Within r2SCAN, S8 Si1 V4 (space group F-43m) is found to have a ΔE_f of -1.1 eV per atom.
Within r2SCAN, the (02-21) surface of CoPd3S (space group R-3c) is found to have a surface energy of 1.1 J m⁻².
Within r2SCAN, Al2 Hf1 Nd1 (space group P-3m1) (remark: 4f moments left out; the magnetic order is undecided) is found to have a total magnetic moment per atom of 0.0 μB/atom.
O5 V2 (space group C2/c) was studied in r²SCAN+rVV10, where its total magnetic moment per atom equals 0.0 μB/atom.
Fe1 Ge1 Nb1 (space group P-62m) was studied in r2SCAN, where its total magnetic moment per atom equals 0.0 μB/atom.
Within r2SCAN, In1 Nb2 Sn1 (space group Pm) is found to have a volumetric mass density of 8.07 g/cm3, a decomposition energy (negative if stable) of 60 meV/atom, a cohesion energy of 4.75 eV per atom and a DOS at E_F of 0.91 per eV per atom.
Within r²SCAN+D4, Bi3 O2 Se3 (space group I4/mmm) is found to have a computed lowest direct bandgap of 0.63 eV.
Within r2SCAN, Mo1 O5 Zn3 (space group P1) is found to have a volumetric mass density of 5.95 g/cm3, a decomposition energy (negative if stable) of 81 meV/atom and a cohesion energy of 4.42 eV per atom.
Lu2 Mn1 O4 (space group Pbca) was studied in r²SCAN+U, where its largest atomic magnetic moment equals 4.17 μB, its magnetization equals 0.00 T and its ferromagnetic stabilization energy relative to the lowest competing magnetic order equals -23 meV per magnetic atom.
F6 Mn1 Tc1 (space group P2/c) was studied in r²SCAN+U, where its largest atomic magnetic moment equals 4.10 μB, its magnetization equals 0.00 T and its ferromagnetic stabilization energy relative to the lowest competing magnetic order equals -41 meV per magnetic atom.
C1 Cr6 (space group P4/mmm) was studied in r2SCAN, where its atomic volume equals 12 Å³ per atom.
Within r²SCAN+U, Fe2 Ni6 O9 (space group P-31m) is found to have a compression modulus of 185 GPa.